DFT results

r²SCAN gives Eu2PCl [#166] a volume per atom of 27.2 Å3/atom.
r2SCAN+rVV10 predicts that Ag2GeTe3 [#9] has a volume per atom of 30.5 Å3/atom.
r²SCAN gives RbBePO4 [#216] a volume per atom of 13.8 Å3/atom.
HSE predicts that Ba3La2Sb2Se3 [#160] has a volume per atom of 36.1 Å3/atom.